First-principles data

- perovskite SrPdH3: r²SCAN unscreened free-carrier plasma energy ħω_p 5.60 eV, lowest plasmon excitation energy 2.23 eV, spectral width of the transmission window above the plasmon 0.08 eV, LSPR quality factor −ε′/ε″ (λ = 633 nm) 5.4, fraction of incident sunlight absorbed by an opaque specimen 33 %, daylight transmittance of a 10 nm film 88 %